First-principles data

Compound; Theory; Remark; Result
film of WP₂(021) on Ge₂As₂Te₅(0001); r2SCAN+rVV10; this method failed a lab check: work of separation; work per unit area to separate the interface into two free surfaces 0.43 J m⁻²
film of NiAl(110) on TiCoSb(110); r2SCAN+rVV10; this method failed a lab check: work of separation; work per unit area to separate the interface into two free surfaces 3.49 J m⁻²
film of K₃As(0001) on InGaP₂(100) [zincblende (110)]; r2SCAN+rVV10; -; "work per unit area to separate the interface into two free surfaces 0.64 J m⁻²; shortest distance across the interface 2.67 Å; interface dipole -2.23 eV"
film of ZrN(100) on AlAs(110); r2SCAN+rVV10; this method failed a lab check: work of separation; work per unit area to separate the interface into two free surfaces 1.30 J m⁻²
film of Zr₃AlN(001) on CuInTe₂(103); r2SCAN+rVV10; this method failed a lab check: work of separation; work per unit area to separate the interface into two free surfaces 2.10 J m⁻²
film of AuSn(101̄1) on Hf₂Ge(101); r2SCAN+rVV10; -; "work per unit area to separate the interface into two free surfaces 2.82 J m⁻²; shortest distance across the interface 2.58 Å; Φ(AuSn) − Φ(Hf₂Ge) 1.07 eV"
film of CoGe₂(111) on Co₂Si(001); r2SCAN+rVV10; -; "work per unit area to separate the interface into two free surfaces 3.20 J m⁻²; shortest distance across the interface 2.23 Å; Φ(CoGe₂) − Φ(Co₂Si) 0.20 eV"
film of MgAu(110) on ZrSi₂(021); r2SCAN+rVV10; -; "work per unit area to separate the interface into two free surfaces 1.92 J m⁻²; shortest distance across the interface 2.44 Å; Φ(MgAu) − Φ(ZrSi₂) -0.70 eV"
Nb(110) deposited on SiO₂(0001) (quartz type); r2SCAN+rVV10; this method failed its lab check; "reversible work per unit area to separate the interface into two free surfaces 0.28 J m⁻²; W_adh (upper limit 2 × metal surface energy) 0.28 J m⁻²; contact angle θ 153 degrees"
Mo(110) deposited on rutile-structured MgF₂(100); r2SCAN+rVV10; this method failed a lab check: a work of adhesion's change between two substrates; "reversible work per unit area to separate the interface into two free surfaces 0.66 J m⁻²; W_adh (upper limit 2 × metal surface energy) 0.66 J m⁻²; contact angle θ 144 degrees"
F-43m BeTe(110) on F-43m ZnS(110); r2SCAN+rVV10; -; "reversible work per unit area to separate the interface into two free surfaces 1.36 J m⁻²; minimum film–substrate interatomic distance 2.08 Å; interface dipole 0.14 eV"
film of InGaO₃(112̄0) on cubic SrZrO₃(100); r2SCAN+rVV10; -; "work per unit area to separate the interface into two free surfaces 2.18 J m⁻²; shortest distance across the interface 2.00 Å; interface dipole 2.61 eV"